Crystal & Symmetry & Functional & K$_{0}$ [GPa] \\
\hline
barium tritelluride & P$\bar{4}$2$_{1}$m & r2SCAN meta-GGA & 26 \\
Bi$_{2}$CdO$_{2}$Se$_{2}$ & P$\bar{4}$m2 & r2SCAN+rVV10 & 78 \\